Calculated properties

| Formula | Space group | experiment | Theory | Result |
|---|---|---|---|---|
| TaIrB | Pnma | - | DFT (r2SCAN) | shear modulus 157 GPa; Young's modulus 404 GPa |
| Mg₂SiO₃(OH)₂ | P31m, No. 157 | - | r²SCAN+rVV10 | density 2.71 g/cm³; energy above competing phases 12 meV/atom; cohesive energy 5.25 eV/atom |
| claudetite (arsenic trioxide) | - | formation enthalpy -312.8 kcal/mol for As4O6 (monoclinic, 298 K) | HSE06+D3 | formation energy -1.2 eV per atom |
| Ag₃Mn(NO₃)F₆ | P1, No. 1 | - | hybrid DFT (HSE06) | theoretical least direct gap 3.11 eV |
| SrMg₅Ge₃ | P4/nmm, No. 129 | - | DFT (r2SCAN) | formation energy -0.4 eV per atom |
| V6NiSn | Pm-3 | - | DFT (r2SCAN) | formation energy -0.1 eV per atom |
| TiCoBi | F4̄3m, No. 216 | - | DFT (r2SCAN) | net magnetic moment 0.0 μB per atom |
| CaBe₅P₄ | R3m, No. 160 | - | DFT (r2SCAN) | shear modulus 55 GPa; Young's modulus 137 GPa |